Simulation summary

InO(OH) (Pmn21), (010) surface by r2SCAN => specific surface energy 0.9 J/m2
(010) Ti4TaB6 surface (Cmmm) by r2SCAN => specific surface energy 2.4 J/m2
realgar (As4S4) (P21/c), (10-2) surface by r2SCAN+rVV10 => specific surface energy 0.2 J/m2
(10-10) Pt2TlBi surface (P-6m2) by r2SCAN+rVV10 => specific surface energy 1.0 J/m2
(10-12) SrMg2Bi2 surface (P-3m1) by r2SCAN => specific surface energy 0.6 J/m2
(010) Sc3TaN4 surface (Cmmm) by r2SCAN => specific surface energy 1.5 J/m2
(001) chalcopyrite cadmium tin arsenide surface by r2SCAN+rVV10 => specific surface energy 0.8 J/m2
(001) C14H12N4S2F2 surface (P-1) by r2SCAN+rVV10 => specific surface energy 0.2 J/m2